gaseous SnCl(OEt), name: chloro(ethoxo)tin
functional: ωB97M-V without VV10//ωB97X-D3(BJ)
remark: not checked against measurements
mean static electronic polarizability: 12.5 Å³

formation of [Fe(C2H9N2)(OH)(H2O)4]³⁺ from [Fe(H2O)6]³⁺ and C2H8N2 in water with loss of H2O, ligand, in any protonation state: ethylenediamine
functional: r2SCAN-D4/SMD//B3LYP-D4 with no outer waters
remark: the same calculation in ωB97M-V/SMD missed its lab check; the method's mean absolute error on like measurements is 8.8 log units
log10 of the binding constant at 25 °C: 20.9

GaP (F-43m), substitutional Sn solute on the P site at a coherent (111) twin boundary, rotation-type twin, total supercell charge -1
functional: r2SCAN (VASP)
Bader charge of Sn (on the site nearest the fault plane): -0.1 e
shortest Sn-Ga distance (on the site nearest the fault plane): 2.502 Å
displacement of Sn off its site (on the site nearest the fault plane): 0.01 Å
Bader charge of Sn (far from the fault): -0.1 e
shortest Sn-Ga distance (far from the fault): 2.500 Å
displacement of Sn off its site (far from the fault): 0.00 Å

reaction Hf(N(CH3)2)2(NH2)* → Hf(N(CH3)2)2* + NH2* on Hf/N-terminated HfN(100)
functional: rev-vdW-DF2
remark: this method puts whole depositions too far uphill; the program warned about an electronic state
reaction energy (each species adsorbed separately): 0.31 eV

bare TiN(100), RuO4 adsorbed on a full inhibitor layer of butanethiol (bound by BuSH → C4H9S* + ½ H2; 5.6 per nm²), 1.78 nm² cell, gas at 10 Pa
functional: transition-state theory on optB88-vdW//r2SCAN+rVV10
remark: not checked against measurements; the reference layer relaxed to a lower form; with estimated vibrations
log10 of the equilibrium fractional coverage by the intact molecule, ignoring reactions (250 °C): -6.3

Si3H8* → SiH3SiHSiH3* + H* on the Si-terminated TaSi2(10-12) surface
functional: rev-vdW-DF2
remark: this method missed its lab check; the barrier may be too low, as DFT didn't follow the whole path; it probably has a faster way to split
activation barrier from the adsorbed reactant: 0.31 eV
energy of the transition state relative to the gas-phase reactant: -0.84 eV

RhAl (Pm-3m), self-supporting film (orientation (100), thickness 0.74 nm), 5 atomic layers, Al-terminated on both sides, T = 300 K, transport along [010]
functional: RPBE on rescaled r2SCAN geometries
remark: not checked against measurements; functionals differ widely on its moments
ballistic conductance per width: 7.46 G₀/nm
ballistic conductance per cross-sectional area: 0.766 ×10¹⁵ S/m²
ratio to the bulk's ballistic conductance per area: 1.60
ratio to the bulk's conductivity (at the same constant relaxation time): 0.891
share of the ballistic conductance in the better-conducting spin channel: 50 %

TaF2⁻ + O dissociation channel of electron attachment to an isolated TaOF2 molecule
functional: r2SCAN-D4//ωB97X-D3(BJ)
remark: not checked against measurements; a ground state's spin is unsure
thermochemical threshold energy at 0 K: 7.06 eV